orthorhombic K2AgLiTeSe [#24] by r²SCAN → mean electron effective mass 0.21 m_e
orthorhombic Mg2AsN3 [#36] by GGA-PBEsol → mean electron effective mass 0.27 m_e
trigonal Rb2SnH6 [#164] by r2SCAN+SOC → mean electron effective mass 0.40 m_e
monoclinic KHBr2 [#15] by rMGGAC → mean electron effective mass 0.44 m_e
orthorhombic ordered FrNa3Te1.5Se0.5 [#42] by r²SCAN → mean electron effective mass 0.25 m_e
CsNaPdH2 [R3m] by GGA-PBEsol → mean electron effective mass 0.79 m_e
tetragonal AgHg2GaTe4 [#121] by HSE → mean electron effective mass 0.04 m_e
AgTlGeF6 [P312] by mBJ → mean electron effective mass 0.75 m_e
Sc2InAlN4 [P3m1] by GGA-PBEsol → mean electron effective mass 0.25 m_e
monoclinic Ca2PbI6 [#12] by MS1 → mean electron effective mass 0.64 m_e
tetragonal In2SSe2 [#109] by LDA → mean electron effective mass 0.19 m_e
tetragonal AgCuZnSiSe4 [#82] by r²SCAN → mean electron effective mass 0.13 m_e
monoclinic Lu7InO12 [#6] by LDA → mean electron effective mass 0.58 m_e
trigonal ordered In0.5Al0.5N [#156] by LAK → mean electron effective mass 0.19 m_e
monoclinic BaTaNbO6 [#8] by r²SCAN → mean electron effective mass 1.32 m_e
MgCd2PClI2 [Pm] by EV93 → mean electron effective mass 0.30 m_e
PbHg2ZnTeS3 [Pmm2] by r²SCAN → mean electron effective mass 0.28 m_e
rhombohedral LiRhSe2 [#166] by LDA (remark: doubtful) → mean electron effective mass 0.31 m_e
Sn3Si3N8 [R-3m] by HISS+SOC → mean electron effective mass 0.29 m_e
tetragonal BaCaTiSe4 [#125] by GGA-PBEsol → mean electron effective mass 1.29 m_e
rhombohedral ordered Mg0.4Hg0.4Zn0.2S [#160] by HLE17 → mean electron effective mass 0.24 m_e
half-Heusler ZrRuTe by WC → mean electron effective mass 0.34 m_e
monoclinic ordered Y2Se0.5S2.5 [#8] by LDA → mean electron effective mass 0.41 m_e
monoclinic LiLa2RuO6 [#12] by TASK (remark: not the ground state; doubtful) → mean electron effective mass 1.38 m_e
orthorhombic Zr3P2O3 [#63] by HSE → mean electron effective mass 0.60 m_e
Na4ZnAs2 [R-3m] by AK13 (remark: doubtful) → mean electron effective mass 1.04 m_e
trigonal CsCdGaCl6 [#149] by r²SCAN → mean electron effective mass 0.80 m_e
rhombohedral MgCdZnS3 [#160] by r²SCAN → mean electron effective mass 0.21 m_e
trigonal lithium indium sulfide [#164] by TASK → mean electron effective mass 0.46 m_e
monoclinic RbCsAgAu3P2 [#8] by TM (remark: doubtful) → mean electron effective mass 0.31 m_e
Cs3Li3P2 [R-3m] by r2SCAN+D3(BJ)-ATM → mean electron effective mass 0.25 m_e
monoclinic ordered CaZnS1.5Se0.5 [#6] by WC → mean electron effective mass 0.36 m_e